Computed values

| Formula | System | Theory | Remark | O 1s binding energy shift in the initial-state approximation, relative to the O mean in the pristine film [eV] | Initial-state O 1s core-level binding energy shift relative to the same atom in the defect-free structure [eV] |
|---|---|---|---|---|---|
| InGaZnO4 (amorphous) | O atom (bonded to 1 In and 3 Zn; 2.56 Å from the defect) at an O vacancy (charge +2; the missing O was bonded to 3 In and 1 Zn; nearest metals In at 2.2 Å, Zn at 2.3 Å, In at 2.4 Å, In at 2.6 Å and Ga at 3.1 Å) | DFT-r2SCAN | not checked against measurements; a learned potential made the glass; without the cell's charged background, about 0.2 eV higher per unit of positive charge; with the core hole its sign may differ | 0.58 | 0.66 |